formula, symmetry, theory, remark, formation energy [eV/atom]
Hf2ZnAl, "Pmmm, no. 47", MACE-MPA-0 (machine-learned potential), -, -0.26
Ta2MoSiC4, P3m1, PBEsol, -, 0.18
HgSnAs, "C2, no. 5", PBEsol, -, 0.08
Cu5Ag5Sn2, "Pmmm, no. 47", SevenNet-0 (machine-learned potential), -, 0.04
LiC2Se2, "C2/m, no. 12", r²SCAN, -, 0.02
Co7Pb, "I4/mmm, no. 139", MACE-MPA-0 (machine-learned potential), -, 0.23
LuCuZnAs2, "P3m1, no. 156", r²SCAN, -, -0.76
Ba2RuCoO6, Fm-3m, r²SCAN, doubtful: it includes the strain energy of another functional's geometry, -2.06
Li2ZnGeS2Se2, Fmm2, r²SCAN, -, -0.96
V7Si, I4/mmm, PBEsol, -, -0.19
MgBi2O4, "C2/m, no. 12", r²SCAN, -, -1.59
Ag6SbPS6, "R3, no. 146", PET-OMAD-S (machine-learned potential), -, -0.11
Sr2In6Cd, "P-3m1, no. 164", r²SCAN, -, -0.41
La3Fe2Ge2, "Immm, no. 71", PET-OMat-S (machine-learned potential), -, -0.43
Pd5Al, Pmmn, PBEsol, -, -0.44
Mg2ZrCu4Ge, "P4/mmm, no. 123", MACE-MPA-0 (machine-learned potential), -, -0.07